Simulation summary

| Compound | Symmetry | System | Functional | Result |
|---|---|---|---|---|
| K$_{2}$Au$_{2}$P$_{2}$Se$_{6}$ | C2/m, #12 | - | r²SCAN+rVV10 | mean Bader basin volume (K) 21.6 Å³; mean Bader basin volume (Au) 29.1 Å³; mean Bader basin volume (P) 14.7 Å³; mean Bader basin volume (Se) 31.4 Å³ |
| La$_{4}$FeO$_{8}$ | Cmmm, #65 | - | r²SCAN+U | mean electron mass 35.00 m_e |
| Tm$_{3}$Ru$_{2}$Ge$_{3}$ | Cmcm, #63 | - | DFT (r2SCAN) | states at the Fermi level 0.35 per eV per atom |
| Li$_{5}$NI$_{2}$ | Immm, #71 | - | DFT (r2SCAN) | bulk over shear modulus 1.68; longitudinal sound speed 3.77 km/s; transverse sound speed 2.17 km/s; mean sound speed 2.41 km/s; Debye temperature 263 K; minimum lattice thermal conductivity 0.60 W/(m K) |
| Ca$_{2}$Rh$_{4}$InGa$_{3}$ | P$\bar{4}$m2, #115 | - | DFT (r2SCAN) | energy of formation -0.70 eV/atom |
| TiNbIn | C2/m, #12 | - | DFT (r2SCAN) | volume 18.9 Å³/atom |
| Nb$_{6}$MoPt | Pm$\bar{3}$, #200 | - | DFT (r2SCAN) | electrons per atom (filled shells, Nb 4d) 4.2; band centre from the Fermi level (filled shells, Nb 4d) -2.01 eV; electrons per atom (filled shells, Mo 4d) 5.2; band centre from the Fermi level (filled shells, Mo 4d) -1.93 eV; electrons per atom (filled shells, Pt 5d) 8.7; band centre from the Fermi level (filled shells, Pt 5d) -4.26 eV |
| Ba$_{4}$Pd$_{3}$ | I$\bar{4}$3d, #220 | - | DFT (r2SCAN) | wavelength (dip in reflectance) 530 nm; reflectance (dip in reflectance) 34 % |
| CaLaAl$_{3}$O$_{7}$ | Cmm2, #35 | - | hybrid DFT (HSE06) | calculated least direct gap 6.20 eV; calculated band gap with spin-orbit coupling 6.03 eV |
| La2Ni4AuP3 | P-4m2 | - | DFT (r2SCAN) | unscreened plasma energy of free electrons 3.34 eV; least unscreened plasma energy over polarisations 1.89 eV; lowest plasmon 14.82 eV; sunlight absorbed by an opaque piece 48 %; daylight through a 10 nm film 29 %; width of hyperbolic range 0.00 eV |
| BaSnP2 | I-42d | 119Sn Mössbauer spectrum | r²SCAN+rVV10 | isomer shift against CaSnO3 or SnO2 (Sn) 1.55 mm/s; quadrupole splitting (Sn) -0.84 mm/s; field gradient Vzz (Sn) 10.2 ×10²¹ V/m²; field gradient's asymmetry (Sn) 0.00 |
| Cr$_{2}$C | Pbcn, #60 | - | DFT (r2SCAN) | mean Bader basin volume (Cr) 10.5 Å³; mean Bader basin volume (C) 10.7 Å³ |
| Li$_{2}$V$_{3}$SbO$_{8}$ | R$\bar{3}$m, #166 | - | r²SCAN+U shifted to the HSE06 gap | refractive index at 589 nm (across c) 2.21; refractive index at 589 nm (along c) 2.03 |
| CaPbI$_{4}$ | C2/m, #12 | - | r²SCAN+rVV10 | nearest neighbours (Ca–I) 3.13 Å; nearest neighbours (Pb–I) 3.23 Å |
| Mg$_{8}$Al | I4/mmm, #139 | - | DFT (r2SCAN) | states at the Fermi level 0.36 per eV per atom |
| K$_{3}$P | P6$_{3}$/mmc, #194 | - | r²SCAN+rVV10 | distance to the next valence band 0.00 eV |
| MgNiRhGe | F$\bar{4}$3m, #216 | - | DFT (r2SCAN) | permittivity at 633 nm (ε1) 0.80; permittivity at 633 nm (ε2) 13 |
| Sr$_{4}$HfP$_{4}$ | P$\bar{4}$3n, #218 | - | r²SCAN+rVV10 | energy of formation -1.33 eV/atom |
| Ag$_{2}$In$_{2}$GeO$_{6}$ | C2/m, #12 | - | DFT (r2SCAN) | electron mass (at 4° from [101]) 0.35 m_e; electron mass (along b) 0.39 m_e; electron mass (at 4° from [10−1]) 0.46 m_e |
| C$_{3}$H$_{6}$ClNO | P2$_{1}$/c, #14 | - | r²SCAN+rVV10 | mean Bader charge (C) 0.55 e; mean Bader charge (H) 0.22 e; mean Bader charge (O) -1.27 e; mean Bader charge (N) -1.37 e; mean Bader charge (Cl) -0.32 e |
| Ca3Pt3In | Cmcm | - | DFT (r2SCAN) | states at Fermi level with spin-orbit coupling 0.37 per eV per atom |
| Pd$_{2}$ZnAl$_{6}$ | C2/m, #12 | - | DFT (r2SCAN) | colour CIELAB (L*) 88; colour CIELAB (a*) 0.00; colour CIELAB (b*) 7; colour CIELAB (C*) 7 |
| ZnC$_{4}$N$_{4}$H$_{2}$S$_{6}$ | Pbcn, #60 | - | r²SCAN+rVV10 shifted to the HSE06 gap | refractive index at long wavelengths 2.07; electronic permittivity 4.27; refractive index at 589 nm 2.17; birefringence at long wavelengths 0.359; birefringence at 589 nm 0.420; Abbe number 13 |
| C$_{18}$H$_{14}$Cl$_{2}$N$_{2}$O$_{2}$ | P$\bar{1}$, #2 | - | r²SCAN+rVV10 | energy above hull 266 meV/atom; cohesive energy 5.13 eV/atom; density 1.55 g/cm³ |